Calculated properties

Task: estimate the PBEsol ΔSCF on r2SCAN+rVV10 geometries result for a C atom (in C2H6AlO; bonded to 3 H and Al) of the adsorbed product of the step O-AlMe2* + N2O → O-AlMe(OMe)* + N2 (earlier: AlMe3 monomer binds at O-H and loses Me as CH4) on α-cristobalite SiO2(101) with 4.9 single silanols per nm² (coverage 0.61 per nm²) (remark: its lab check passed, but had no case like this; the product may have lower forms).
Answer: core-level C 1s binding energy (from the vacuum level of the adsorbate-free surface, calibrated to one measured line) 289.19 eV

Q: What does r2SCAN meta-GGA give for a defect pair of a C atom occupying an O lattice site and an Y atom occupying a Zr lattice site (C_O–Y_Zr) in HfZrO4 (Pc) (polar orthorhombic phase, Hf and Zr in alternate (001) planes, charge -1, on the O site with 2 Hf at 2.13 to 2.25 Å and 2 Zr at 2.13 to 2.26 Å, atom: O with 1 Hf at 2.05 Å, 1 Zr at 2.08 Å and 1 Y at 2.21 Å, 2.2 Å from the defect)?
A: The Bader charge of O (ground state) is -1.33 e and the change in the Bader charge of O (from the perfect crystal) is -0.01 e.

Task: estimate the LAK with a full core hole on r2SCAN geometries result for the mean spectrum of 8 random O atoms in indium gallium oxide (amorphous, 1 In per 2 Ga) (non-defective cell, melt-quench realization 5, spectrum broadened by 1 eV, photon energies calibrated using the experimental ZnO peak) (remark: not checked against measurements; a learned potential made the glass).
Answer: peak cross-section of the O K-edge absorption (the only peak) 0.98 Mb

Task: estimate the r2SCAN+rVV10//rev-vdW-DF2 result for PF3-precovered (1.7 nm⁻²), Si-terminated NiSi2(111) with adsorbed SiH4 (supercell area of 1.15 nm²) (remark: the same calculation in rev-vdW-DF2 missed its lab check on clean surfaces).
Answer: adsorption energy (negative if bound) -0.23 eV and change in adsorption energy from the clean surface (positive if weaker) -0.02 eV

Task: estimate the DD-RSH-CAM result for the H interstitial (H_i) in BiSbTe3 (P2/m) (ordered phase of the alloy).
Answer: distance from the H atom to its nearest neighbour, Te (charge +1) 1.89 Å and distance from the H atom to its nearest neighbour, Sb (charge -1) 1.74 Å

Task: estimate the DFT (PBEsol) result for non-polar orthorhombic Hf0.5Zr0.5O2 (space group Pbcn) co-doped with 3.12 cat.% Sr and 6.25 cat.% Ta (unstressed, disorder represented by a single Zr15Hf14Ta2SrO64 quasirandom cell) (remark: not checked against measurements).
Answer: energy relative to the polar Pca21 phase 77.2 meV per formula unit

Task: estimate the r2SCAN meta-GGA result for InGaZnO4 (space group R3m) doped with 3.1×10²¹ cm⁻³ Sn on 25% of the Zn sites (gallium and zinc occupying different crystal layers, neutral dopant superlattice, r2SCAN cell parameters of the undoped host, site symmetry m (Cs), SOC excluded) (remark: not checked against measurements; the host is distorted throughout the cell; another form is close in energy, and other methods may prefer it).
Answer: shift on doping of the lowest level into which the valence band edge splits -0.680 eV, spectral weight of the lowest level into which the valence band edge splits 9 %, shift on doping of the second-lowest level into which the valence band edge splits -0.394 eV, spectral weight of the second-lowest level into which the valence band edge splits 29 %, shift on doping of the third-lowest level into which the valence band edge splits -0.238 eV and spectral weight of the third-lowest level into which the valence band edge splits 24 %

Q: What does rev-vdW-DF2 give for Al(N(CH3)2)3Cl adsorbed on Al/Cu-terminated θ-CuAl2(101) (remark: this method missed its lab check; the surface itself rearranges)?
A: The formation energy (against Al(s), CH4(g), NH3(g), HCl(g) and H2(g)) is 1.05 eV.

Task: estimate the ωB97M-V with measured sublimation enthalpies and rev-vdW-DF2's formation energy of the solid result for the reaction Ta(N(CH3)2)5(g) + 31/9 [Al(CH3)2Cl]2(g) + 2 H2(g) → Al3Ta(s) + 4/9 Al(CH3)3(g) + 31/9 Al(CH3)Cl2(g) + 5 CH3NCH2(g) + 9 CH4(g) (remark: this method missed its lab check).
Answer: reaction enthalpy at 298 K 5.14 eV

Q: What does r2SCAN meta-GGA give for an O atom (bonded to 3 In; 1.73 Å from the defect) at an O vacancy holding two H (charge +2; as one H on metal and a hydroxyl; the missing O was bonded to 3 In; nearest metals In at 1.9 Å, In at 2.2 Å, In at 2.7 Å, In at 3.1 Å and In at 3.3 Å) in indium zinc oxide (amorphous, 5 In per 1 Zn) (remark: not checked against measurements; a learned potential made the glass; without the cell's charged background, about 0.2 eV higher per unit of positive charge; with the core hole its sign may differ)?
A: The initial-state O 1s binding-energy shift (relative to its element's mean in the defect-free film) is -0.37 eV and the initial-state O 1s binding-energy shift (relative to the same atom without the defect) is 0.48 eV.

Q: What does ωB97M-V/C-PCM//B3LYP-D4 give for the aqueous oxidation of the Ge-Ge bond of GeH(GeH3)2-GeH3 (a cluster model of germanium) by H2O2 with HCl (3 further explicit waters, etchant at 1 mol/L, its parts already together, one-step oxidation) (remark: this method missed its lab check)?
A: The Gibbs energy of the reactant complex relative to the separated reactants (25 °C) is 51.9 kJ/mol and the Gibbs energy of the product complex relative to the separated reactants (25 °C) is -314.1 kJ/mol.

Task: estimate the HSE06 on r2SCAN geometries result for an O atom (of a hydroxyl; neighbours Ga at 2.05 Å (which has 5 O), Zn at 2.15 Å (4 O), In at 2.33 Å (5 O); H at 0.972 Å; 0.97 Å from the defect) at interstitial H (charge +1; as a hydroxyl; nearest metals Ga at 2.4 Å, Zn at 2.6 Å, In at 2.7 Å, Ga at 3.2 Å and Zn at 3.3 Å) in InGaZnO4 in a low-density amorphous state at 4.75 g/cm³ (remark: such values missed their lab check; a learned potential made the glass; includes a lasting rearrangement of the glass).
Answer: quadrupole coupling C_Q of ¹⁷O -5.51 MHz and field-gradient asymmetry η 0.66

Q: What does r2SCAN ΔSCF on r2SCAN+rVV10 geometries give for an N atom (bonded to 2 C and Zr, and to Hf of the surface) of intact adsorbed ZrCp(NMe2)3 on F-terminated m-HfO2(-111) (18.3 F nm⁻²) (0.76 nm⁻² coverage) (remark: not checked against measurements; the surface is metastable, as it has a lower form; partly dissociated, with a bond stretched by over 18%; a bond of the surface opens)?
A: The core-level N 1s binding-energy shift (relative to N bonded to 2 C and Zr in gaseous ZrCp(NMe2)3, a mean over 3 such atoms) is 2.61 eV, the initial-state part of the N 1s shift (relative to N bonded to 2 C and Zr in gaseous ZrCp(NMe2)3, a mean over 3 such atoms) is 3.48 eV and the final-state (screening) part of the N 1s shift (relative to N bonded to 2 C and Zr in gaseous ZrCp(NMe2)3, a mean over 3 such atoms) is -0.87 eV.

Q: What does r2SCAN meta-GGA give for an ordered alloy formed by replacing 1 out of every 16 Cu atoms with As in Cu (Fm-3m) (Cu15As, no net charge, symmetry Im-3m, stretched along [110], other stresses zero)?
A: The transverse strain (along [001], at 10% tensile strain) is -10.0 %.

Task: estimate the r2SCAN ΔSCF on r2SCAN+rVV10 geometries result for a surface O atom (bonded to 2 Ti, and to Mo of the adsorbate; 0.1 Å above the adsorbate-free surface's top heavy atom) beside reacted MoO2Cl2 (split into ClMoO2 (on O and Ti) and Cl (on Ti)) on clean rutile TiO2(110) surface (0.87 nm⁻² coverage) (remark: its lab check passed, but had no case like this; other products may be lower).
Answer: core-level O 1s binding energy (from the vacuum level of the adsorbate-free surface, calibrated to one measured line) 536.99 eV, core-level O 1s binding-energy shift (relative to the substrate's own line) 0.93 eV, initial-state part of the O 1s shift (relative to the substrate's own line) 0.63 eV and final-state (screening) part of the O 1s shift (relative to the substrate's own line) 0.30 eV

Q: What does r2SCAN molecular dynamics give for one impact of a neutral 25 eV Br atom on Si(100)-(2×1):Br with one Br per dimer Si atom (perpendicular incidence, path 0.93 Å from Br lying 2.1 Å above the top and 0.70 Å from Si lying at the top itself, slab temperature 0 K, depths referenced to the highest host atom, positive downward) (remark: one trajectory, not a mean)?
A: The distance from the projectile to its nearest atom (at 1.2 fs) is 4.02 Å, the distance from the projectile to its nearest atom (at 9.2 fs) is 3.41 Å, the distance from the projectile to its nearest atom (at 17.3 fs) is 2.81 Å, the distance from the projectile to its nearest atom (at 25.4 fs) is 2.23 Å, the distance from the projectile to its nearest atom (at 34.1 fs) is 1.76 Å and the distance from the projectile to its nearest atom (at 37 fs) is 1.70 Å.

Q: What does PBEsol on HSE06 geometries give for Ca on Zr's site next to a vacancy of O in monoclinic ZrO2 (P21/c) (charge +1, spin 1/2, on the O site with 3 Zr at a mean 2.09 Å, about C1 symmetry, nucleus: Ca with 6 O at 2.21 to 2.33 Å, part of the defect, 2.27 Å from the atom with the most spin) (remark: this charge is never the stable one)?
A: The quadrupole coupling eQVzz/h of ⁴³Ca is -5.79 MHz and the net spin on the atom (in its Voronoi cell) is 0.000 electrons.

Task: estimate the DFT (PBEsol) result for rutile TiO2 with 1 Ga for Ti and 1 Sb for Ti in 16 formula units (lowest arrangement found, stress-free, space group Fmm2, the ideal rutile cell's axes a ≤ b) (remark: not checked against measurements; its symmetry isn't settled).
Answer: lattice constant a 4.600 Å, lattice constant b 4.600 Å, lattice constant c 2.953 Å, volume per formula unit 31.23 Å³ and largest deviation of a cell angle from 90° 0.1 degrees

Q: What does BEEF-vdW on rev-vdW-DF2 geometries give for an ordered monolayer of the phosphonic acid C10H6F17O3P (R-PO(OH)2 → RPO3* + H2, R = 1H,1H,2H,2H-perfluorodecyl) on bare Ag(111) (3.47 molecules per nm², 1 per cell) (remark: not checked against measurements)?
A: The reaction energy per molecule (from the uncoated surface and the gas, negative if favourable) is -0.61 eV and the work function of the uncoated surface is 4.63 eV.

Task: estimate the r2SCAN+rVV10 + transition-state theory with a kT/h prefactor result for oxygen vacancy near the a-HfO2/a-SiO2 interface (model 2) (0.6 Å into the amorphous SiO2 from interface 1, total charge 0, reaction: the O vacancy + H2 → 2 H on its cations) (remark: one path at one site in one model; the bonds that change differ from those named; not checked against measurements).
Answer: log10 of the zero-point-corrected forward rate per second (at 125 °C) -15.3, log10 of the zero-point-corrected forward rate per second (at 400 °C) -3.5, log10 of the zero-point-corrected reverse rate per second (at 125 °C) -18.5 and log10 of the zero-point-corrected reverse rate per second (at 400 °C) -5.5

Task: estimate the r2SCAN+rVV10 result for monoclinic (P21/c) HfO2 with Y on 12.5% of the cation sites and compensating vacancies on 3.12% of the O sites, with the dopants filling adjacent cation planes in turn, normal to the polar phase's b axis (stress-free, Hf28Y4O62 cell).
Answer: monoclinic angle 98.8 degrees and volume per cation site 34.90 Å³

Task: estimate the r2SCAN meta-GGA result for an In atom (with a share of the trapped electrons; neighbours O at 2.16, 2.21, 2.22, 2.30 and 2.38 Å; nearest metal Ga at 2.72 Å; 2.41 Å from the defect) at an O vacancy (charge 0; the missing O was bonded to 2 In and 1 Ga; nearest metals Ga at 1.5 Å, In at 2.4 Å, In at 2.5 Å, Zn at 2.9 Å and Ga at 2.9 Å) in amorphous In-Ga-Zn oxide (In:Ga:Zn = 2:3:1) (remark: a learned potential made the glass).
Answer: gain of s electrons in the atom's sphere (relative to the same atom without the defect) 0.09

Q: What does DFT (PBEsol) give for Mg-doped monoclinic ZrO2 (P21/c) with 3.12% of cation sites doped, charge-compensating O vacancies on 1.56% of O sites and uncompensated O vacancies on a further 1.56% (unstressed, disorder represented by a single Zr31MgO62 quasirandom cell) (remark: not checked against measurements)?
A: The shortest edge of the pseudocubic cell is 5.131 Å, the middle edge of the pseudocubic cell is 5.198 Å and the longest edge of the pseudocubic cell is 5.292 Å.

Task: estimate the rev-vdW-DF2 result for SiH3N(CH3)2 adsorbed on Si-terminated NbSi2(10-12) precovered with 16.9 Nb per nm² (supercell area of 1.53 nm²) (remark: this method missed its lab check on clean surfaces; the surface itself rearranges; the layer rearranges into a lower form than its reference; an adsorbed state may be short-lived; it may split as it lands; the layer is metastable).
Answer: adsorption energy (negative if bound) -3.18 eV